{"formula": "perovskite GdTiO3", "xc": "r2SCAN+U", "pressure coefficient of the highest zone-center phonon frequency [cm⁻¹ per GPa]": 4.53, "mode Grüneisen parameter γ_i for the highest zone-centre optical mode": 1.33, "dω/dP of the highest Raman-active mode [cm⁻¹ per GPa]": 4.53, "lowest Grüneisen coefficient of Brillouin-zone-centre vibrations with frequencies exceeding 50 cm⁻¹": 0.51, "B (hydrostatic compression) [GPa]": 188, "maximum zone-center phonon frequency without the nonanalytic correction [1/cm]": 640}